compound  space group  system  theory  remark  result
polar orthorhombic hafnium oxide  Pca2_1, no. 29  lanthanum substitutional on hafnium adjacent to a lanthanum substitutional on hafnium, charge -1, spin 1/2, about C1 symmetry, nucleus: O with 3 Hf at 2.07 to 2.14 Å, 2.68 Å from the atom with the most spin  PBEsol on HSE06 geometries  this charge is never the stable one; the defect's images may have set the spin's place; the electron may be partly the host's own  ¹⁷O Fermi contact term -4.38 MHz; ¹⁷O anisotropic hfi parameter (A∥ − a)/2 -9.68 MHz; quadrupolar coupling constant χ of oxygen-17 0.80 MHz; spin density integrated over the atom's Voronoi cell 0.061 electrons
alpha-alumina  -  zinc substitutional on aluminum adjacent to a carbon substitutional on oxygen, charge -1, spin 1, about C1 symmetry, nucleus: O with 3 Al at 1.82 to 1.93 Å and 1 Zn at 1.96 Å, 2.88 Å from the atom with the most spin  DD-PBE0 on HSE06 geometries  -  ¹⁷O Fermi contact term -14.4 MHz; ¹⁷O anisotropic hfi parameter (A∥ − a)/2 -2.88 MHz; quadrupolar coupling constant χ of oxygen-17 2.22 MHz; spin density integrated over the atom's Voronoi cell 0.037 electrons
monoclinic zirconia  P2_1/c, no. 14  titanium substitutional on zirconium adjacent to a silicon substitutional on zirconium, charge +1, spin 1/2, about C1 symmetry, nucleus: O with 3 Zr at 2.12 to 2.24 Å and 1 O at 2.14 Å, with the most spin  r2SCAN on HSE06 geometries  a lower, rearranged state exists; in a test radical the isotropic part was over 25% off the all-electron value  ¹⁷O Fermi contact term -105 MHz; ¹⁷O anisotropic hfi parameter (A∥ − a)/2 -85.2 MHz